Calculated properties

- Ge dangling bond (backed by two Si and one Ge) with N in place of the Ge near the interface of SiO2 on relaxed Si0.5Ge0.5(001), at a depth of 0.5 Å in the Si0.5Ge0.5 from interface 2: DFT (r2SCAN) (remark: one site in one model; shallow levels aren't counted) stable charge state q at E_F = E_V (Si0.5Ge0.5) 0.00 e, stable charge q at the Si0.5Ge0.5 conduction-band edge Fermi level position -1 e